DFT-PBEsol gives the neutral In vacancy in ordered In₀.₅Al₀.₅O [P6₃/mmc] (32-atom simulation cell) a mean outward shift of the defect site's first shell of neighbours of 0.005 Å and a largest shift of a host atom of 0.041 Å.
DFT-PBEsol predicts that neutral antisite Sb on the As sublattice in ordered AlAs₀.₅Sb₀.₅ [P-4m2] (32-atom simulation cell) has a mean outward shift of the defect site's first shell of neighbours of 0.152 Å and a largest shift of a host atom of 0.153 Å.